Computed values

Q: What does DFT-PBEsol give for Hf2TiVO8 (hafnium titanium vanadium oxide) (Cm, monoclinic) (+3.6% equibiaxial strain in (001), other strain components zero)?
A: The magnetic moment is 0.08 μB per atom.

Task: estimate the RPBE result for YV3O6 (yttrium vanadium oxide) (R3, rhombohedral).
Answer: magnetic moment 0.60 μB per atom

Task: estimate the DFT (r2SCAN) result for NaCuVN2 (sodium copper vanadium nitride) (P-4m2, tetragonal).
Answer: magnetic moment 0.20 μB per atom

Task: estimate the DFT (LDA) result for VTa2NbO8 (vanadium tantalum niobium oxide) (Cmm2, orthorhombic) ((001)-plane biaxial strain: +1%).
Answer: magnetic moment 0.24 μB per atom